At the EAM (force field) level, intermetallic Ni<sub>3</sub>Au (space group #44) (+1% equibiaxial strain in (010)) shows an elastic strain energy of 1.919 meV per atom and a ⟨σ<sub>∥</sub>⟩ (tension positive) of 2.361 GPa.

According to PBE, intermetallic FePtPdNi (space group #10) (+1.5% uniaxial strain parallel to [100]) has a N(E) within ~0.2 eV of E<sub>F</sub> of 1.108 states/eV per atom, an average Fermi velocity of 2.873 10⁵ m/s, a spin polarization around the Fermi energy of -66.01 %, a maximum local spin moment of 3.166 Bohr magnetons, an elastic strain energy of 2.352 meV per atom and a uniaxial stress (tension positive) of 3.569 GPa.